Computed values

Calculations on the NbP(001)/Mg2NF(001) interface with r²SCAN+rVV10 (remark: this method failed a lab check: work of separation) yield an interfacial work of separation of 0.61 J/m². With r²SCAN with spin–orbit coupling, we obtain for tetragonal Mg2CrPd9 (P4/mmm, #123) a magnetocrystalline anisotropy constant of -0.13 MJ/m³ and an E_MCA of -0.15 meV per magnetic atom. Calculations on manganese incorporated on the antimony sublattice (Mn_Sb) in monoclinic Sr2YSbO6 (P2_1/c, #14) with r²SCAN with HSE06 band edges yield a number of unpaired electrons in the +2 charge state of 0.00. With r2SCAN meta-GGA, we obtain for MnAu2Zn5 (I4/mmm) an Au quadrupolar coupling constant C_Q (absolute value) of 85.6 MHz and a highest zero-field quadrupole resonance frequency of the Au nuclei of 42.8 MHz. With r2SCAN meta-GGA, we obtain for trigonal Sr2(CN2)F2 (P-3m1, #164) (at 300 K) a median speed of heat-carrying phonons along the highest-κ direction of 2.2 km/s and a κ-weighted median phonon lifetime for transport along the most conductive direction of 10 ps. Calculations on cubic Ra2NpPuO6 (Fm-3m, #225) with r2SCAN meta-GGA yield a calculated band gap including spin-orbit coupling of 0.63 eV. Calculations on CB electrons in orthorhombic Ba2LaSnS5 (Cmc2_1, #36) with HSE06 with spin–orbit coupling yield a Seebeck coefficient S at T = 900 K and doping concentration 1e+20 cm⁻³ of 5 μV K⁻¹. With r2SCAN meta-GGA, we obtain for trigonal Y2Au6In (P-3m1, #164) a principal component of the electric field gradient at the gold site of 6.71 ×10²¹ V/m², a η_Q(Au) of 0.94, an Au quadrupolar coupling constant C_Q (absolute value) of 88.7 MHz and a highest zero-field quadrupole resonance frequency of the Au nuclei of 50.4 MHz. With r²SCAN+rVV10 shifted to the HSE06 gap, we obtain for β-technetium trichloride a 589 nm absorption coefficient due to k-conserving transitions of 31 per μm. Calculations on monoclinic Na2Cr2TiS6 (C2/m, #12) with r²SCAN shifted to the HSE06 gap yield a 589 nm absorption coefficient due to k-conserving transitions of 21 per μm. With r²SCAN with spin–orbit coupling, we obtain for hexagonal RbYTe2 (P6_3/mmc, #194) an a-axis electrical conductivity per relaxation time σ/τ of the undoped material at 600 K of 1.4e-05 ×10¹⁸ per Ω m s. Calculations on SrLaIr4 (F-43m) with r2SCAN meta-GGA yield a bulk modulus divided by modulus of rigidity of 3.92. Calculations on trigonal MgMnSbO6 (P-31c, #163) with HSE06 hybrid DFT yield a magnitude of the largest Mn magnetic moment within atomic spheres of 2.74 Bohr magnetons and a magnitude of the largest O magnetic moment within atomic spheres of 0.37 Bohr magnetons. Calculations on monoclinic Cr2VS4 (Cm, #8) with r2SCAN meta-GGA yield a u_rms(S) along a at 298 K of 0.077 Å, an RMS atomic displacement (S, b axis, 298 K) of 0.073 Å and an rms thermal displacement of S atoms parallel to c at 298 K of 0.073 Å. Calculations on tetragonal SrMoCoP2 (I-4m2, #119) with r2SCAN meta-GGA (remark: With all its spins parallel, the crystal lies 22 meV per spin above this order in r2SCAN, which is far more than in the model. So its spins don't follow the model, and none of these values can be relied on) yield an asymptotic Curie temperature of 370 K. With HSE06 with spin–orbit coupling, we obtain for tsumoite (bismuth monotelluride) a Seebeck coefficient at zero doping and 300 K with 1/τ(E) ∝ DOS(E) of 18 μV K⁻¹. With r2SCAN meta-GGA, we obtain for rhombohedral Sc4Ni2PtZn (R-3m, #166) a principal component of the electric field gradient at the platinum site of -0.05 ×10²¹ V/m² and a η_Q(Pt) of 0.00. With r²SCAN with spin–orbit coupling, we obtain for K2BeVSe4 (Fddd) a magnetocrystalline anisotropy constant of 0.061 MJ/m³ and an E_MCA of 0.081 meV per magnetic atom. Calculations on niobium incorporated on the zirconium sublattice (Nb_Zr) in orthorhombic zirconium tungstate phosphate with r²SCAN with HSE06 band edges (remark: further charges may be stable) yield a classical hole capture barrier (q = 0) of 2.74 eV. Calculations on cubic ZnS(110) on top of Bi2Se3O10(100) with r²SCAN+rVV10 with HSE06 band edges (remark: this method missed its lab check) yield a conduction band lineup (ZnS measured from Bi2Se3O10) of 0.95 eV. Calculations on gold-197 Mössbauer spectra of tetragonal Pd4Au4Bi (I4/mmm, #139) with r2SCAN meta-GGA yield a QS(Au) of 0.95 mm/s, a principal component of the electric field gradient at the gold site of 8.92 ×10²¹ V/m² and a η_Q(Au) of 0.13. Calculations on the 193Ir Mössbauer spectrum of IrZn2 (Cmcm) with r2SCAN meta-GGA yield a QS(Ir) of -2.48 mm/s, a principal component of the electric field gradient at the iridium site of -16.1 ×10²¹ V/m² and a η_Q(Ir) of 0.14. Calculations on orthorhombic LaYO3 (lanthanum yttrium oxide) (Imma, #74) with GW (G0W0@r²SCAN) yield a calculated min. direct gap of 5.65 eV, a calculated band gap including spin-orbit coupling of 5.65 eV and a calculated lowest direct bandgap including spin-orbit interaction of 5.65 eV. With r2SCAN meta-GGA, we obtain for ruthenium-99 Mössbauer spectra of pyrochlore ytterbium ruthenate a Ru IS vs. Ru metal of -0.21 mm/s, an e²qQ for Ru of -0.92 mm/s, a principal component of the electric field gradient at the ruthenium site of -11.8 ×10²¹ V/m² and a η_Q(Ru) of 0.22.